Calculated properties

CuAlTi2O6 (space group R3) by PBE → calculated energy gap 1.0 eV
NaCuO2 (space group Cmcm), neutral interstitial Na (Na_i), 32-site supercell, all Δμ = 0 relative to the elemental phases by PBE+D4 (remark: doubtful: it includes the strain energy of another functional's geometry) → formation energy E_f -1.1 eV
Hg2ZnTe3 (space group C2), neutral Hg vacancy, under -2% of biaxial strain in the (100) plane (on the ordered crystal's own axes), 24-atom cell, from the pure elements by r2SCAN+D3(BJ) → formation energy E_f 1.3 eV
Nb4SiCN2 (space group I4/mmm) by revPBE → average DOS within approximately ±0.4 eV of the Fermi level 0.553 states/eV per atom
Mg2CdZn3O6 (space group P3m1) by PBEsol → formation energy per atom -1.8 eV atom⁻¹
hexagonal-diamond Ge (space group P6_3/mmc), substitutional Si impurity (SiGe), 1-in-36 replacement by SevenNet-l3i5 (machine-learned potential) → substitution energy E_sub 0.0 eV
Si2GeC (space group P-4m2) by PBEsol → atomic volume 15 Å3/atom
(111) L12 Fe3Ni surface, film thickness 4.0 Å by PBEsol (remark: doubtful) → magnetic moment 2.2 μB per atom
In2GaSe3 (space group Cm), sheet, 2 layers by LDA (remark: doubtful) → conduction band minimum below the vacuum level 4.7 eV
GaAl5As4Sb2 (space group P1), Zn-for-Al substitution (ZnAl) (site 3 of 5), 1-in-10 replacement by SevenNet-0 (machine-learned potential) → substitution energy E_sub 0.3 eV
(10-10) 2H-ZnSe surface, film thickness 13.8 Å by rev-vdW-DF2 → ionisation energy 5.8 eV; vs measured: ZnSe (F-43m): ionisation energy = 6.7 eV (approximate value)
(11-20) wurtzite AlAs surface, film thickness 10.0 Å by rSCAN → ionisation energy 5.8 eV; vs measured: AlAs (F-43m): ionisation energy = 6 eV
(100) SiO2 surface (space group P2_1), film thickness 13.1 Å by PBE (remark: doubtful: it includes the strain energy of another functional's geometry) → surface energy γ 1.8 J m-2; vs measured: SiO2 (amorphous): mean surface energy = 0.259 J/m² (296 K, surface in air, HF solution calorimetry)
Li4GeS3O (space group Cmc2_1), Ga-for-Ge substitution (GaGe), 1-in-4 replacement by r2SCAN+rVV10 (remark: doubtful) → net magnetic moment of the simulation cell (spin only) 0.333 μ_B, max. atomic spin moment m_s 0.042 μ_B
Zn2SeS (space group P-4m2) by LDA → atomic volume 20 Å3/atom
ZrTaIr2Si2 (space group Pmn2_1) by PBEsol → formation energy per atom -1.0 eV atom⁻¹
MnNi4 (space group I4/mmm) by PET-OMat-S (machine-learned potential) → formation energy per atom 0.0 eV atom⁻¹
zinc-blende GaAs (space group F-43m), Al-for-Ga substitution (AlGa), 1-in-16 replacement by PBE → cell parameter a 5.766 angstrom, average of the 4 shortest interatomic distances from the doping site 2.484 angstrom, lattice volume change on a per-atom basis -0.106 %
Sn2SiGe3 (space group Cm) by PBE → average DOS within approximately ±0.4 eV of the Fermi level 0.070 states/eV per atom, excess enthalpy over a mechanical mixture of C2/m SnSi2 and C2/m SnGe2 9.765 meV per atom
PbSiSe3 (space group R3m) by r2SCAN+rVV10 → average DOS within approximately ±0.4 eV of the Fermi level 0.163 states/eV per atom
Sr3ZrTiRuO9 (space group P3m1) by revPBE → average DOS within approximately ±0.4 eV of the Fermi level 0.197 states/eV per atom, spin polarization near the Fermi level -64.13 %, max. atomic spin moment m_s 1.329 μ_B
LuYIr6B3C (space group P-6m2) by RPBE → atomic volume 14 Å3/atom
(001) β-InGaO3 surface, film thickness 11.8 Å by RPBE → ionisation energy 6.3 eV
Cd3Zn2S3Se2 (space group R3m), (11-20) surface, 8.1 Å film by PBE+U (remark: doubtful: it includes the strain energy of another functional's geometry) → surface energy γ 0.3 J m-2